1. BeAlB2 (Cmcm): r2SCAN+rVV10 average volume per atom 8.3 Å3/atom
2. MoBeB (P63/mmc): r2SCAN electron-phonon resistivity at 300 K 10.1 uOhm cm
3. Li2TlCu2Te3 (P-4m2), treated as non-magnetic: r2SCAN calculated electronic band gap 0.00 eV
4. SnNbO3Cl (Cc): r2SCAN average volume per atom 17.4 Å3/atom